Sc2Zn3Al [Cm] was studied in PET-OMAD-S (machine-learned potential), where its lowest optical phonon at the zone centre (negative if imaginary) equals 52.84 cm⁻¹.
Within MS2, CaPbHf2O6 [Imm2, #44] ((100)-plane biaxial strain: +2%) is found to have a calculated band gap of 3.31 eV.